DFT results

a bilayer of GaSe-type GaInTe2 (Te-Ga-In-Te from the bottom) in AbbA BccB stacking (sites lettered from the bottom, anions in capitals) was studied in optB86b-vdW (remark: not checked against measurements; sensitive to the choice of valence shells), where its interlayer spacing between the facing atomic planes equals 3.294 Å. lone cadmium atom on a free-standing one-layer InSe membrane with one missing Se atom in the top face was studied in r²SCAN+rVV10 (remark: not checked against measurements), where its barrier to pass through the sheet from where it lands (from above) equals 1.24 eV and its barrier to pass through the sheet from where it lands (from below) equals 1.08 eV. A hydrogen–indium defect pair (H$_{\mathrm{i}}$–In$_{\mathrm{Hf}}$) in m-hafnia (net spin 0 μB at charge 0 and 1 μB at charge -1) was studied in HISS (remark: one charge is never the lowest (negative U); the host also self-traps holes; such values missed their lab check), where its emission width at 0 K (hole capture at charge -1) equals 0.56 eV. A Si atom (in C3H9Si; bonded to 3 C, and to O of the surface) of reacted SiMe3Cl (split into C3H10OSi (with OH from the slab, with no bond to the surface) and Cl (on Ga)) on GaN(0001) with its top Ga layer fully capped by OH and H$_{2}$O in a 3:1 ratio (coverage 0.95 per nm²) was studied in PBEsol ΔSCF on r²SCAN+rVV10 geometries (remark: its lab check passed, but had no case like this; the slab has an unscreened polarization field; the surface is metastable, as it has a lower form; the slab's own field lowers the top's lines by roughly 0.2 eV against the substrate's; other products may be lower), where its core-level Si 2p3/2 binding energy (from the vacuum level of the adsorbate-free surface, calibrated to one measured line) equals 105.74 eV. Within HSE06 on r²SCAN geometries, a Ga atom (bonded to 4 O; 3.58 Å from the defect) at interstitial H (charge +1; as a hydroxyl; nearest metals Ga at 2.4 Å, Ga at 2.5 Å, Ga at 2.7 Å, Ga at 3.0 Å and Ga at 3.5 Å) in amorphous Ga2O3 (remark: such values missed their lab check; a learned potential made the glass; includes a lasting rearrangement of the glass) is found to have a quadrupole coupling C_Q of ⁷¹Ga of 15.8 MHz. The reaction O-H* + Sn(NEtMe)4 → O-Sn(NEtMe)3* + HNEtMe (first ligand exchange) on hydroxylated rutile-SnO$_{2}$(110) carrying 4.7 terminal OH nm⁻² and 4.7 bridging OH nm⁻² (1.29 nm² cell) was studied in r²SCAN+rVV10 (remark: crowded by its periodic images; other bonds change too; sensitive to the slab's thickness), where its H-N distance at the transition state (a bond that the reaction forms) equals 1.45 Å, its Sn-O distance at the transition state (a bond that the reaction forms) equals 3.39 Å, its O-H distance at the transition state (a bond that the reaction breaks) equals 1.11 Å, its Sn-N distance at the transition state (a bond that the reaction breaks) equals 2.12 Å and its lower bound on the transition state's imaginary frequency equals 136 cm-1. Within RPBE//r²SCAN+rVV10, the etch step (*O)SiF3 + HF(g) → *OH + SiF4(g) (HF breaking the last Si-O back bond, with a neighbouring group of the surface as the proton's relay; once the site has reacted with 2 HF) on amorphous SiO2 with 1.4 free OH per nm² (at the Si that starts bonded to F at 1.56, F at 1.57, F at 1.58 and O at 1.59 Å, whose 1.59 Å bond breaks, 1.45 nm² cell) (remark: not checked against measurements; one patch of a glass that a learned potential made; one site of one small amorphous model; the surface is metastable, as it has a lower form) is found to have an adsorption energy before reaction (negative if bound) of -0.15 eV, a reaction energy (from the separated reactants to the separated products) of -0.33 eV, a reaction energy (from the separated reactants to the adsorbed products, before desorption) of -0.15 eV and a desorption energy of the gaseous product of -0.18 eV. a free-standing (110)-cut membrane of rutile-structured SnO$_{2}$ (P42/mnm) comprising 6 cationic layers (2×1 cell, bare, doped with 2 In for Sn and 1 O vacancy per 43 Å² cell, dopants in the outermost cation layer) was studied in one-shot HSE06 on r²SCAN+rVV10 orbitals and geometries (remark: not checked against measurements; the k-mesh can miss a band edge), where its ionisation energy (face near the dopants) equals 7.47 eV, its ionisation energy (far face) equals 8.30 eV, its electron affinity (face near the dopants) equals 5.42 eV, its electron affinity (far face) equals 6.25 eV and its calculated band gap (counting any surface states) equals 2.05 eV. interstitial hydrogen near the interface of amorphous SiO$_{2}$ on (-201) β-Ga$_{2}$O$_{3}$ (0.1 Å into the β-Ga2O3 from interface 2, bonded to 1 O at charge +1, bonded to 1 Ga at charge -1) was studied in TASK (remark: one site in one model; its depth differs with its charge; the same calculation in HSE06 missed its lab check), where its transition level above valence band of β-Ga2O3 (+1/-1) equals 3.33 eV. The band of the O-H stretch of weakly hydrogen-bonded OH bonded to two Al (the higher in wavenumber of 2 such; one mode per cell) at the reacting site after the step O-SiMe3* + Al2Me6 → O-Al2Me5* + SiMe4 (earlier: SiMe3(NMe2) binds at O-H and loses NMe2 as HNMe2) on (0001)-oriented α-Al$_{2}$O$_{3}$ with a hydroxylated surface (15.3 bridging OH sites/nm²) (1.4 nm² cell) was studied in r²SCAN+rVV10 (remark: such values missed their lab check in r2SCAN+rVV10; the product may have lower forms; rough for a hydrogen-bonded group), where its anharmonic wavenumber (Morse estimate) equals 3673 cm-1. Within PBEsol ΔSCF on r²SCAN+rVV10 geometries, a Hf atom (bonded to 4 Cl, and to 2 N of the surface) of intact adsorbed HfCl4 on TiN(111), with a full layer of NH in the places of the next N (coverage 1.08 per nm²) (remark: its lab check passed, but had no case like this; an idealized termination; its calibration, in a metal, may not carry over; less sure for a transition metal in a compound) is found to have a core-level Hf 4f7/2 binding energy (from the Fermi level, calibrated to one measured line) of 16.25 eV. The band of the Si-F stretch of F bonded to Ru and Si (mixed with the Si-F stretch of F bonded to Si; one mode per cell) at the reacting site before the step F* + SiF3* → SiF4 (earlier: SiF4 dissociates at its bond to F) on adsorbate-free Ru(0001) (1.0 nm² cell) was studied in rev-vdW-DF2, where its mean length of the stretching bonds equals 1.666 Å.